At the r²SCAN+U level, Cu3B6O12·H2O (Fdd2) shows a V_zz(H) of 4.40 ×10²¹ V/m², a (V_xx − V_yy)/V_zz at the H site of 0.09, an absolute value of eQV_zz/h at the hydrogen nucleus of 0.304 MHz and a highest NQR transition frequency for H of 0.235 MHz.
At the r2SCAN level, Ti5VCo6 (Immm) shows a compression modulus of 167 GPa.